We ran SevenNet-0+D3(BJ) (machine-learned potential) on CuRb2Cs3Sb2 (R-3m) and found that its heat of formation is -0.33 eV per atom.
We ran PBEsol on Y3As2 (R-3m) and found that its heat of formation is -1.19 eV per atom.
When Mo3S3Se2Te (P3m1) (-0.8% [1-100] uniaxial strain) is calculated with r²SCAN+D3(BJ), the total energy per atom referenced to zero strain is 0.709 meV per atom and the uniaxial tensile stress (negative in compression) is -1.467 GPa.
We ran PBEsol on BiPt2Sc2Sb (P-4m2) and found that its bulk modulus K is 118 GPa.